First-principles data

At the DFT (r2SCAN) level, a Zn atom (bonded to 4 O at 1.88 to 2.11 Å) in amorphous ternary oxide containing indium and zinc in a mole ratio of 1 to 5 (undefected host, quenched structure no. 3) (remark: such values missed their lab check; a learned potential made the glass) shows an electric quadrupole interaction constant C_Q(⁶⁷Zn) of -25.7 MHz and an EFG tensor asymmetry of 0.34.
At the LAK on r2SCAN geometries level, a Zn atom (bonded to 4 O and 1 H; to 5 O without the defect; 1.78 Å from the defect) at an O vacancy holding one H (charge +1; as H on metal; the missing O was bonded to 1 Ga and 3 Zn; nearest metals Zn at 1.7 Å, Zn at 2.0 Å, Ga at 2.1 Å, Zn at 2.9 Å and Ga at 3.4 Å) in amorphous Ga-Zn oxide (Ga:Zn = 1:1) (remark: such values missed their lab check; a learned potential made the glass) shows an electric quadrupole interaction constant C_Q(⁶⁷Zn) of -17.3 MHz.
According to LAK on r2SCAN geometries, a Zn atom (bonded to 3 O; to 4 O without the defect; 2.47 Å from the defect) at an O vacancy (charge 0; the missing O was bonded to 1 Ga and 3 Zn; nearest metals Zn at 1.6 Å, Ga at 1.7 Å, Zn at 2.3 Å, Zn at 2.5 Å and In at 3.2 Å) in amorphous In-Ga-Zn-O (In:Ga:Zn = 3:2:1) (remark: such values missed their lab check; a learned potential made the glass) has an electric quadrupole interaction constant C_Q(⁶⁷Zn) of 56.6 MHz.
According to DFT (r2SCAN), a Zn atom (bonded to 5 O at 1.93 to 2.15 Å) in amorphous In-Ga-Zn-O (In:Ga:Zn = 1:2:1) (undefected host, quenched structure no. 6) (remark: such values missed their lab check; a learned potential made the glass) has an electric quadrupole interaction constant C_Q(⁶⁷Zn) of 23.6 MHz and an EFG tensor asymmetry of 0.47.